DFT results

Task: estimate the r2SCAN meta-GGA result for the (112̄0) surface plane of painite (CaAl₉ZrO₁₅(BO₃)) (terminated by a half-occupied layer of Ca₂Zr₂B₂, with O beneath, from the bulk band edges).
Answer: conduction band minimum below the vacuum level 1.1 eV

Q: What does r2SCAN meta-GGA give for the (011) surface plane of BeGeAsP (space group I2₁2₁2₁, No. 24) (terminated by a half-occupied layer of As, with Ge beneath, from the bulk band edges)?
A: The conduction band minimum below the vacuum level is 4.0 eV.

Task: estimate the HSE06 hybrid DFT result for the (112̄0) surface plane of CdGa₄Sb₄Se (space group R3m, No. 160) (CdGa₄Sb₄Se-terminated, with CdGa₄Sb₄Se beneath, from the bulk band edges).
Answer: conduction band minimum below the vacuum level 4.0 eV

Task: estimate the HSE06 hybrid DFT result for the (11-3) surface of MgZnSe2 (space group Cm) (ending in MgZnSe2 over MgZnSe2, from the bulk band edges).
Answer: conduction band minimum below the vacuum level 3.6 eV

Q: What does HSE06 hybrid DFT give for the (010) surface plane of perovskite lanthanum lutetium oxide (terminated by a half-occupied layer of LaO, with O beneath, from the bulk band edges)?
A: The conduction band minimum below the vacuum level is -1.6 eV.

Task: estimate the r2SCAN meta-GGA result for the (102) surface plane of BaCuSeF (space group P4/nmm, No. 129) (CuF-terminated, with Ba beneath, from the bulk band edges).
Answer: conduction band minimum below the vacuum level 1.7 eV

Task: estimate the HSE06 hybrid DFT result for the (100) surface plane of SnB₄S₇ (space group Pmn2₁, No. 31) (BS₂-terminated, with S beneath, from the bulk band edges).
Answer: conduction band minimum below the vacuum level 3.2 eV

Task: estimate the HSE06 hybrid DFT result for the (0001) surface plane of kutnohorite CaMn(CO₃)₂ (terminated by a half-occupied layer of Mn, with CO₃ beneath, from the bulk band edges).
Answer: conduction band minimum below the vacuum level 0.4 eV

Q: What does HSE06 hybrid DFT give for the (102̄) surface plane of SrCo(CO₃)₂ (space group P1̄, No. 2) (O-terminated, with O and SrCoC₂O₂ beneath, from the bulk band edges)?
A: The conduction band minimum below the vacuum level is 1.7 eV.

Task: estimate the r2SCAN meta-GGA result for the (100) surface of Ba2Cu(BO3)2 (space group C2/m) (ending in Ba over O, from the bulk band edges).
Answer: conduction band minimum below the vacuum level 1.8 eV

Task: estimate the r2SCAN+rVV10 result for the (101̄0) surface plane of ordered CdTe₀.₂Se₀.₈ (space group P3m1, No. 156) (Cd₅Se₅-terminated, with Cd₅Te₂Se₃ beneath, from the bulk band edges).
Answer: conduction band minimum below the vacuum level 4.9 eV

Task: estimate the r2SCAN meta-GGA result for the (130) surface plane of BaBiO₂I (space group Cmcm, No. 63) (BaBiO₂I-terminated, with BaBiO₂I beneath, from the bulk band edges).
Answer: conduction band minimum below the vacuum level 1.9 eV

Task: estimate the HSE06 hybrid DFT result for the (001) surface plane of BiS₂ (bismuth disulfide) (space group C2/m, No. 12) (S-terminated, with S and Bi beneath, from the bulk band edges).
Answer: conduction band minimum below the vacuum level 4.5 eV

Q: What does HSE06 hybrid DFT give for the (101̄0) surface plane of Cs₂NaC₆N₉ (space group P6₃/m, No. 176) (N-terminated, with Cs₂C₂N₂ beneath, from the bulk band edges)?
A: The conduction band minimum below the vacuum level is 0.6 eV.

Q: What does r2SCAN+U give for the (010) surface of KNaFeSi4O10 (space group P-1) (ending in O (out of 3 O) over Si, 2 O (out of 3 O) and KO2, from the bulk band edges)?
A: The conduction band minimum below the vacuum level is 1.9 eV.

Task: estimate the r2SCAN+rVV10 result for the (100) surface of SrBr2 (space group Pnma) (ending in Br over Br and Sr, from the bulk band edges).
Answer: conduction band minimum below the vacuum level 2.0 eV

Q: What does r2SCAN meta-GGA give for the (112) surface plane of Sr₃AlO₄F (space group I4/mcm, No. 140) (terminated by a half-occupied layer of Sr₄O₂, with 2 O beneath, from the bulk band edges)?
A: The conduction band minimum below the vacuum level is -2.1 eV.

Q: What does HSE06 hybrid DFT give for the (110) surface plane of stannite-type Cu₂ZnSiTe₄ (Cu₂Te₂-terminated, with ZnSiTe₂ beneath, from the bulk band edges)?
A: The conduction band minimum below the vacuum level is 4.6 eV.

Task: estimate the HSE06 hybrid DFT result for the (001) surface plane of La₂ZnTiO₆ (lanthanum zinc titanate) (space group P2₁/c, No. 14) (terminated by a half-occupied layer of La₂O₂, with 2 O, ZnTi, 2 O and La₂O₂ beneath, from the bulk band edges).
Answer: conduction band minimum below the vacuum level 1.3 eV

Task: estimate the r2SCAN+U result for the (110) surface plane of LiCaUF₈ (space group I4̄, No. 82) (F-terminated, with F and F beneath, from the bulk band edges).
Answer: conduction band minimum below the vacuum level 6.9 eV

Task: estimate the r2SCAN meta-GGA result for the (001) surface plane of SrLu₂O₄ (strontium lutetium oxide) (space group Pnma, No. 62) (O-terminated, with O and Sr beneath, from the bulk band edges).
Answer: conduction band minimum below the vacuum level 1.3 eV

Q: What does r2SCAN meta-GGA give for the (111) surface plane of rock-salt chromium(III) nitride (space group Fm3̄m, No. 225) (terminated by a half-occupied layer of N, with Cr beneath, from the bulk band edges)?
A: The conduction band minimum below the vacuum level is 5.7 eV.

Task: estimate the r2SCAN meta-GGA result for the (101) surface plane of NdPS (space group Pnma, No. 62) (Nd-terminated, with Nd and S beneath, from the bulk band edges) (remark: 4f levels left out).
Answer: conduction band minimum below the vacuum level 3.5 eV

Q: What does r2SCAN meta-GGA give for the (100) surface plane of ordered ZnSe₀.₇₅S₀.₂₅ (space group P4̄3m, No. 215) (terminated by a half-occupied layer of Zn, with 2 Se beneath, from the bulk band edges)?
A: The conduction band minimum below the vacuum level is 3.6 eV.